DFT results

Formula  Symmetry  System  Method  Remark  Calculated band gap E_g [eV]
PbGe7  #146  -  DFT-HSE06  -  0.00
MgInAlO4  #160  -  AM05  -  2.63
LiH3N3C3O3Cl  #160  -  DFT-HSE06  -  6.41
CsRbH2I4  #97  -  DFT-HSE06  -  4.73
Cs2MgH4  I4/mmm  +1.2% biaxial strain in the (100) plane  DFT-HSE06  -  3.94
Sn7Si5C2  #160  -  DFT-HSE06  -  0.00
RuCoPbO6  #149  pressurized to 8 GPa  HSEsol  doubtful  1.09
SnGe3C2  #156  (0001) in-plane biaxial strain of +0.8%  DFT-r2SCAN  -  0.00
Sc3N2  R-3m  -  SCAN  -  0.00
Na2HgSnS3Te  #8  -  r2SCAN50  -  4.01
SnSi5  #119  +3.6% uniaxial strain parallel to [110]  WC  doubtful: the gap is so narrow that the bands may be crossed or inverted  0.11
Sr2IrCuN2  #47  using the Ca2IrCuN2 cell parameters  DFT-HSE06  -  0.00